First-principles data

## LaBa2SbO6 (C2/m)
r²SCAN results
average Bader volume of Ba: 23.8 Å³
average Bader volume of La: 17.5 Å³
average Bader volume of Sb: 8.9 Å³
average Bader volume of O: 14.6 Å³